Simulation summary

Crystal, Case, Method, Remark, d_min(Hf_ads-O_surf) [Å], Largest change in Hf-F bond length on adsorption [Å]
HfF4 on an a-SiO2 slab with a surface density of 4.1 F per nm², "undissociated, 0.69 molecules/nm²", r²SCAN+rVV10, "one small patch, and a learned potential made the glass; the surface is metastable, as it has a lower form", 2.53, 0.044